Within rev-vdW-DF2, the breakup of surface-bound ScI₂ into an adsorbed ScI fragment and one iodine adatom on the scandium/silicon-terminated (010) face of ScSi (c the shortest axis, b the longest) is found to have a Sc-I distance in the transition state (breaking bond) of 5.64 Å, a magnitude of the transition state's imaginary frequency (rigid slab) of 10 cm-1, a net Bader charge on the adsorbate in the transition state of -0.63 e and a zero-point correction to the forward barrier of -0.01 eV.